compound, symmetry, case, functional, result
zinc-blende cadmium monosulfide, F-43m, "under uniaxial strain of +2% in the [110] direction, other dimensions fixed", Stillinger-Weber (force field), "strain energy 3.601 meV atom⁻¹; σ (uniaxial, tension positive) 2.289 GPa"
Mg4STe3, Cm, -1% biaxial strain in the (001) plane, LDA, strain energy 0.904 meV atom⁻¹; ⟨σ∥⟩ (tension positive) -0.486 GPa
monoclinic ordered Zr0.25Ti0.75Si, Cm, -2% [100] uniaxial strain, MACE-MPA-0 (machine-learned potential), "strain energy 2.717 meV atom⁻¹; σ (uniaxial, tension positive) -2.711 GPa"
Mg2Zn3Te5, I-4m2, +0.75% uniaxial strain along [110], PBEsol, "strain energy 0.161 meV atom⁻¹; σ (uniaxial, tension positive) 0.232 GPa"
PbCdSnS3, P3m1, -1.5% biaxial strain in the (0001) plane, PBEsol, strain energy 3.083 meV atom⁻¹; ⟨σ∥⟩ (tension positive) -1.446 GPa
monoclinic CdN6, C2, -1.2% [100] uniaxial strain, PBEsol, "strain energy 0.188 meV atom⁻¹; σ (uniaxial, tension positive) -0.357 GPa"
monoclinic HgPb2Se6Sn3, C2/m, -1% [010] uniaxial strain, PBEsol, "strain energy 0.414 meV atom⁻¹; σ (uniaxial, tension positive) -0.499 GPa"
HgTe, F-43m, -1.2% biaxial strain in the (001) plane, SOGGA, strain energy 1.165 meV atom⁻¹; ⟨σ∥⟩ (tension positive) -0.469 GPa
rock-salt strontium monosulfide, Fm-3m, "under uniaxial strain of +1.6% in the [111] direction, other dimensions fixed", PBEsol, "strain energy 1.796 meV atom⁻¹; σ (uniaxial, tension positive) 1.394 GPa"
In3GaP3As, Amm2, +2% biaxial strain in the (001) plane, PBEsol, strain energy 5.518 meV atom⁻¹; ⟨σ∥⟩ (tension positive) 1.755 GPa
tetragonal ordered Ge0.25Si0.75, P-4m2, "under uniaxial strain of +2.4% in the [100] direction, other dimensions fixed", r2SCAN, "strain energy 6.597 meV atom⁻¹; σ (uniaxial, tension positive) 4.258 GPa"
bromellite (beryllium monoxide), -, +3.6% [0001]/[1-100] shear strain, Tersoff (force field), strain energy 4.895 meV atom⁻¹; tangential stress 5.817 GPa
orthorhombic ordered AlP0.5Sb0.5, Pmc21, +1% isotropic strain within the (001) plane, PET-OMat-S+D3(BJ) (machine-learned potential), strain energy 2.256 meV atom⁻¹; ⟨σ∥⟩ (tension positive) 1.464 GPa
orthorhombic Cd3STe2, Imm2, -1% isotropic strain within the (001) plane, PET-OMAD-S+D3(BJ) (machine-learned potential), strain energy 0.790 meV atom⁻¹; ⟨σ∥⟩ (tension positive) -0.428 GPa
rhombohedral ordered In0.5Al0.5As0.75Sb0.25, R3m, +1% [1-100] uniaxial strain, PBEsol, "strain energy 0.476 meV atom⁻¹; σ (uniaxial, tension positive) 0.642 GPa"
tetragonal Ba2OTe, P4/nmm, +3% [001]/[100] shear strain, PET-OMAD-S (machine-learned potential), strain energy 0.978 meV atom⁻¹; tangential stress 0.327 GPa